Calculated properties

the gas-phase protolysis VCl4 + H2O2 → V(OOH)Cl3 + HCl
functional: ωB97X-D3(BJ)
V-O distance (new bond, first product): 1.80 Å
Mayer bond index for the V-O bond formed in the first product: 1.36
first product's Hirshfeld charge on vanadium: 0.36 e
H–Cl internuclear separation for the new bond in the second-listed product: 1.28 Å
Mayer bond order of the second product's new hydrogen–chlorine bond: 0.99